InCdPSe (space group R3m) / r2SCAN+rVV10 / atomic volume: 26.8 Å^3/atom
Co$_4$Fe$_3$Si (space group P4/mmm) / r²SCAN / atomic volume: 11.2 Å^3/atom